With HSE06, we obtain for Pt substituting for Pd in Sr6PdNi in P-31c (1 in 4) (remark: doubtful) a net spin moment of the cell of 0.000 μB. Calculations on the $\mathrm{Mg_{Si}}$ defect (site 1 of 2) in alpha-silicon nitride in P31c, No. 159 (sublattice concentration 1/12) with PBEsol+SOC yield a net spin moment of the cell of 1.93 μB, a largest spin moment on one atom of 0.388 μB and a largest orbital moment on one atom, in size of 0.000 μB. Calculations on the $\mathrm{Ba_{Cs}}$ defect in Cs$_{2}$KMoF$_{6}$ in Fm-3m, No. 225 (sublattice concentration 1/6) with HSE06 yield a net spin moment of the cell of 8 μB and a largest spin moment on one atom of 1.984 μB. With r2SCAN, we obtain for the $\mathrm{As_{O}}$ defect (next to 1 Sn and 2 Ti) in Sn$_{2}$TiO$_{4}$ in P4$_{2}$/mbc, No. 135 (sublattice concentration 1/16) a net spin moment of the cell of 1 μB and a largest spin moment on one atom of 0.267 μB. Calculations on the $\mathrm{V_{Al}}$ (q = 0) defect (4-fold site) in Mg$_{2}$Al$_{3}$GaO$_{8}$ in Cm, No. 8 (periodic cell with 56 atoms) with r2SCAN+rVV10 yield a net spin moment of the cell of 3 μB and a largest spin moment on one atom of 0.644 μB. Calculations on the $\mathrm{Cr_{Cu}}$ (q = 0) defect in Cu$_{2}$CrSe$_{4}$ in I-42m, No. 121 (periodic cell with 35 atoms) with rVV10 yield a net spin moment of the cell of 1 μB and a largest spin moment on one atom of 1.042 μB. With r2SCAN+rVV10, we obtain for the $\mathrm{O_{F}}$ defect in Cs$_{2}$CaMnF$_{6}$ in Fm-3m, No. 225 (sublattice concentration 1/18) a net spin moment of the cell of 14 μB and a largest spin moment on one atom of 4.434 μB. Calculations on K substituting for Ba in BaOsF6 in R-3m (1 in 4) with PBEsol yield a net spin moment of the cell of 9 μB and a largest spin moment on one atom of 1.259 μB.